Simulation summary

gaseous RuCl, name: ruthenium monochloride; G0W0@ωB97X-D3(BJ)//ωB97X-D3(BJ) (remark: not checked against measurements); binding energy of occupied level 1 (counted from the highest, with levels of like energy grouped) 8.2 eV; binding energy of occupied level 2 (counted from the highest, with levels of like energy grouped) 9.1 eV; binding energy of occupied level 3 (counted from the highest, with levels of like energy grouped) 10.2 eV; binding energy of occupied level 4 (counted from the highest, with levels of like energy grouped) 10.6 eV; binding energy of occupied level 5 (counted from the highest, with levels of like energy grouped) 11.4 eV; binding energy of occupied level 6 (counted from the highest, with levels of like energy grouped) 11.5 eV
outward diffusion of B at the Ru(10-10) surface, 1.4 B atoms/nm², from its most stable site up to 2.15 Å deep to that on the surface; rev-vdW-DF2 (remark: not checked against measurements; a host atom moved far off its site); overall barrier (without zero-point energy) 0.80 eV; zero-point correction to the barrier -0.02 eV; rate prefactor (300 °C) 6.7e+12 s⁻¹
clean Cu(100) single-crystal surface, ordered monolayer of the alkyne C8H6 (R-C≡CH → RCC* + ½ H2, R = phenyl), coverage 5.26 molecules nm⁻², 2 per surface cell; optB88-vdW on rev-vdW-DF2 geometries (remark: not checked against measurements); reaction energy per molecule (from the uncoated surface and the gas, negative if favourable) -1.29 eV
wurtzite ZnO (space group P63mc), Ag on Zn's site next to Mg on Zn's site, charge 0, spin 1/2, about C1 symmetry, nucleus: Mg with 4 O at 1.92 to 1.96 Å, part of the defect, 3.37 Å from the atom with the most spin; DD-PBE0 on HSE06 geometries; quadrupole coupling eQVzz/h of ²⁵Mg -2.81 MHz; net spin on the atom (in its Voronoi cell) -0.002 electrons
a single Ru adatom at an A step (with a square microfacet) of Os(0001); r2SCAN+rVV10 (remark: this method missed its lab check on metal adatoms); adsorption energy at the step's foot, from the free atom (negative if bound) -6.939 eV
low-cristobalite SiO2(101) with 4.9 NH2 per square nanometre, etch step (*O)3SiF + HF(g) → (*O)2SiF2 + *OH (HF breaking the Si-O back bond, with a neighbouring group of the surface as the proton's relay), A_cell = 1.63 nm²; r2SCAN+rVV10 (remark: the surface is metastable, as it has a lower form); length of the new Si-F bond in the product 1.58 Å; length of the new N-H bond in the product 1.01 Å; length of the new O-H bond in the product 0.97 Å
the reaction Rh(CH2CHCHCH2)(Cp)* → Rh(CH2CHCHCH2)* + (Cp)* on Rh(211) precovered with 7.9 O per nm², 1.78 nm² cell; harmonic transition-state theory on RPBE//rev-vdW-DF2 (remark: the layer rearranges into a higher form than its reference, and a lower one may exist; the saddle is mainly another motion than the bond's breaking; may be too fast, as any rise to the separated fragments isn't counted; the reactant is unbound in this method, so this means little); log10 of the forward rate constant in s⁻¹ (200 °C) 9.1; log10 of the forward rate constant in s⁻¹ (300 °C) 9.8; log10 of the forward rate constant in s⁻¹ (400 °C) 10.3
silicon (111) capped with OH, one group per top silicon atom, recoil ejection of Si from the surface, Si pushed directly away from the surface along its normal, 4 Si-Si bonds holding it, 2.92 Å beneath the uppermost atom, 1.15 nm² cell at 0 K; r²SCAN; mean length of its Si-Si bonds to the surface (before the kick) 2.35 Å
bare tetragonal SrTiO3(001), TiO2-ended, ordered monolayer of the thiol C8H18S (R-SH → RS* + H*, R = octyl, H* on a surface anion), coverage 3.3 molecules nm⁻², 1 per surface cell; optB88-vdW on rev-vdW-DF2 geometries (remark: this kind of calculation missed its lab check; such changes were mostly too negative); change in work function on coating (the step in the vacuum level, with no band bending) 0.30 eV
germanium-silicon bond oxidation by an aqueous etchant of H2O2 plus HCl in the GeH(OH)2-SiH3 cluster used to model SiGe, stepwise oxidation mechanism, with 3 additional explicit waters, etchant as a preformed complex at 1 M; PBE0-D3(BJ)/SMD//B3LYP-D4 (remark: this method missed its lab check); Gibbs energy of the reactant complex relative to the separated reactants (25 °C) 4.2 kJ/mol; Gibbs energy of the first intermediate relative to the separated reactants (with the bond whole, 25 °C) 52.3 kJ/mol; Gibbs energy of the second intermediate relative to the separated reactants (with the bond broken and nothing in its place, 25 °C) 42.9 kJ/mol; Gibbs energy of the third transition state relative to the separated reactants (3 H transfers, 25 °C) 46.3 kJ/mol; Gibbs energy of the third intermediate relative to the separated reactants (with the bond broken and nothing in its place, 25 °C) 9.7 kJ/mol; Gibbs energy of the fourth transition state relative to the separated reactants (Ge-O forms, O-O breaks and 2 H transfers, 25 °C) 54.8 kJ/mol
lone copper adatom on monolayer WS2; PBEsol (remark: the same calculation in r2SCAN+rVV10 missed its lab check on metal adatoms); adsorption energy from the free atom (negative if bound) -1.517 eV
H_i in a-In-Ga-Zn-O (In:Ga:Zn = 2:1:3), 162-atom model no. 6; HISS + transition-state theory with r2SCAN prefactors (remark: a learned potential made the glass; the activation energy is too high, to judge by measurements); log10 of the defect's diffusivity in cm²/s (charge +1, at 100 °C) -20.8
clean InAs(110), reaction PH3(g) → PH2* + H* (dissociative adsorption; PH2 goes to the In atom and H to the As atom) at two bonded surface atoms (bare In and bare As), 1.57 nm² cell; transition-state theory on HSE06-D3(BJ)//r2SCAN+rVV10 (remark: r2SCAN+rVV10 missed its lab check on barriers); log10 of the rate of crossing the barrier in s⁻¹ (from the gas at 1 Torr, per free site, 400 °C) -1.9; log10 of the rate of crossing the barrier in s⁻¹ (from the gas at 1 Torr, per free site, 550 °C) -1.0; log10 of the rate of crossing the barrier in s⁻¹ (from the gas at 1 Torr, per free site, 700 °C) -0.3; log10 of the rate constant of crossing the barrier in s⁻¹ (from the adsorbed state, 400 °C) 2.2; log10 of the rate constant of crossing the barrier in s⁻¹ (from the adsorbed state, 550 °C) 4.0; log10 of the rate constant of crossing the barrier in s⁻¹ (from the adsorbed state, 700 °C) 5.3
clean (100)-oriented TiN surface, C atom (in C6H14N; bonded to 3 H and C; one of 4 alike) of the adsorbed product of the step SiH3* → SiH2* + H* (earlier: SiH3(NiPr2) dissociates at its bond to NiPr2), 0.86 nm⁻² coverage; RPBE ΔSCF on r2SCAN+rVV10 geometries (remark: not checked against measurements; the product may have lower forms; the hole is probably overscreened in this small cell); core-level C 1s binding-energy shift (relative to C bonded to 3 H and C in gaseous SiH3(NiPr2), after adding the adsorbate-free surface's work function) -2.16 eV
individual Ag atom on the (110) surface of Al; transition-state theory on PBEsol with r2SCAN+rVV10's prefactor (remark: the same calculation in r2SCAN+rVV10 missed its lab check on barriers); rate per path of hopping in the easiest direction (25 °C) 9000 s⁻¹; rate per path of hopping in the easiest direction (100 °C) 440000 s⁻¹; rate per path of hopping in the easiest direction (250 °C) 3.8e+07 s⁻¹; rate per path of hopping in the easiest direction (400 °C) 4.5e+08 s⁻¹
BAs (F-43m) with O on 3.12% of the As sites (1.1×10²¹ cm⁻³), periodic array of neutral dopants, at the undoped r2SCAN lattice, site symmetry mm2, no spin-orbit coupling; r²SCAN (remark: not checked against measurements; another form is close in energy, and other methods may prefer it; the conduction band edge is ill-defined); shift on doping of the lowest level into which the conduction band edge splits (minority spin) -0.292 eV; spectral weight of the lowest level into which the conduction band edge splits (minority spin) 31 %; shift on doping of the second-lowest level into which the conduction band edge splits (minority spin) 0.068 eV; spectral weight of the second-lowest level into which the conduction band edge splits (minority spin) 21 %; shift on doping of the third-lowest level into which the conduction band edge splits (minority spin) 0.364 eV; spectral weight of the third-lowest level into which the conduction band edge splits (minority spin) 43 %
In2O3 with an amorphous structure, O atom (of a hydroxyl; neighbours In at 2.20 Å (which has 5 O), In at 2.27 Å (4 O), In at 2.27 Å (6 O); H at 1.028 Å; 1.03 Å from the defect) at interstitial H (charge -1; as a hydroxyl; nearest metals In at 2.5 Å, In at 2.6 Å, In at 2.8 Å, In at 2.9 Å and In at 3.3 Å); HSE06 on r2SCAN geometries (remark: such values missed their lab check; a learned potential made the glass; it may ionize in a larger cell; metals trap two of the electrons, and in HSE06 such forms are almost never as stable as charge +1); quadrupole coupling C_Q of ¹⁷O -3.88 MHz; field-gradient asymmetry η 0.80
decomposition of adsorbed Ir(CH2CHCH2)(CO)3 to adsorbed Ir(CH2CHCH2)(CO)2 and adsorbed CO on Ir(111) with 7.4 preadsorbed O atoms per nm², slab cell with a surface area of 1.61 nm²; harmonic transition-state theory on rev-vdW-DF2 (remark: this method missed its lab check on clean surfaces' barriers; a ligand is bound by another atom than usual; an adsorbed state may be short-lived; may be too fast, as any rise to the separated fragments isn't counted); log10 of the forward rate constant in s⁻¹ (200 °C) 12.3; log10 of the forward rate constant in s⁻¹ (300 °C) 12.4; log10 of the forward rate constant in s⁻¹ (400 °C) 12.5
4H-silicon carbide, silicon–vacancy complex (Si_{C}–V_{C}), kk configuration on C sites, total magnetic moment 0 μ_B for q = +2 and 1 μ_B for q = +1; HISS (remark: such values missed their lab check); vertical emission energy if radiative (electron capture at charge +2) 1.54 eV; vertical photoionization energy (electron release from charge +1) 2.76 eV; vertical emission energy if radiative (hole capture at charge +1) 0.92 eV; vertical photoionization energy (hole release from charge +2) 2.14 eV
the reaction Si2H6* → 2 SiH3* on Si-terminated CoSi2(111) precovered with 2.7 (Cp) per nm², 1.49 nm² cell; harmonic transition-state theory on r2SCAN+rVV10//rev-vdW-DF2 (remark: the same calculation in rev-vdW-DF2 missed its lab check on clean surfaces' barriers; the barrier may be far too high, as the path may not begin at the reactant's lowest pose; the layer rearranges into a higher form than its reference, and a lower one may exist; the search may have missed a lower arrangement of the layer); log10 of the forward rate constant in s⁻¹ (200 °C) -10.3; log10 of the forward rate constant in s⁻¹ (300 °C) -6.6; log10 of the forward rate constant in s⁻¹ (400 °C) -3.9; log10 of the backward rate constant in s⁻¹ (300 °C, per site at unit coverages) -10.6; log10 of the reaction probability per collision from the gas (300 °C, if the layer doesn't block it) -18.8
hexagonal cadmium selenide, bismuth at the cadmium position (Bi_{Cd}); HSE06 (remark: a further charge may be stable); highest stable charge 1 e; lowest stable charge 0.00 e
NbC (space group Fm-3m), interstitial F, F takes a site of C and pushes that atom out, under 1 bar of F2, if no compound forms; r2SCAN+rVV10 on rescaled r2SCAN geometries (remark: not checked against measurements; the defect's cell may have distorted, which slightly raises its energy); log10 of the solubility in F atoms per host atom (100 °C) -20.2; log10 of the solubility in F atoms per host atom (400 °C) -12.4; log10 of the solubility in F atoms per host atom (800 °C) -8.7
the gas-phase protolysis MoO(NH2)3Cl + NH3 → MoO(NH2)4 + HCl; ωB97X-D3(BJ); Mo-Cl distance (reacting bond in the first reactant) 2.49 Å; Mo-Cl Mayer bond order (reacting bond in the first reactant) 0.84; Hirshfeld charge on the Mo in the first reactant 0.90 e; H-N distance (reacting bond in the second reactant) 1.01 Å; H-N Mayer bond order (reacting bond in the second reactant) 1.00
amorphous multicomponent oxide with In, Ga and Zn cations in a mole ratio of 1:2:1, In atom (bonded to 6 O; 3.84 Å from the defect) at an O vacancy holding one H (charge +1; as H on metal; the missing O was bonded to 1 In and 2 Zn; nearest metals Zn at 1.9 Å, In at 1.9 Å, Zn at 1.9 Å, Ga at 3.5 Å and Ga at 3.7 Å); r²SCAN (remark: not checked against measurements; a learned potential made the glass; includes a lasting rearrangement of the glass; without the cell's charged background, about 0.2 eV higher per unit of positive charge; with the core hole its sign may differ); initial-state In 1s binding-energy shift (relative to its element's mean in the defect-free film) -0.09 eV; initial-state In 1s binding-energy shift (relative to the same atom without the defect) 0.34 eV